First-principles data

indium vacancy near the interface between Al2O3 and As-terminated In0.5Ga0.5As(001), 8.4 Å deep in In0.5Ga0.5As at the lower interface 2, As-terminated In0.5Ga0.5As(001)/Al2O3, 4 As neighbours | TASK (remark: one site in one model; a metastable level in HSE06; the defect moves or rebonds away from this site; not converged with the cell's size; a broken-symmetry spin state; the same calculation in HSE06 missed its lab check) | transition level above valence band of In0.5Ga0.5As (+1/-1): 0.18 eV